* chalcopyrite ZnSiAs2 (I-42d): PBEsol+D3 atomic volume 20.9 Å3/atom
* Sn$_{6}$STe$_{5}$ (P$\bar{3}$m1, no. 164): B3LYP atomic volume 33.1 Å3/atom